First-principles data

At the LAK level, WRh4 in I4/mmm shows a density of states N(E) averaged over approximately EF ± 0.2 eV of 1.071 states/eV per atom.

According to revTPSS, rock-salt HfC in Fm-3m (+0.5% uniaxial strain along [110]) has a density of states N(E) averaged over approximately EF ± 0.2 eV of 0.142 states/eV per atom, an E(ε) − E(0) of 0.407 meV per atom and a uniaxial stress (tension positive) of 2.189 GPa.

According to sX-LDA, YPd5Sb in P4/mmm has a density of states N(E) averaged over approximately EF ± 0.2 eV of 0.252 states/eV per atom.

According to r²SCAN+D3(BJ)-ATM, tetragonal Nb₂Rh in I4/mcm, tetragonal has a density of states N(E) averaged over approximately EF ± 0.2 eV of 0.767 states/eV per atom.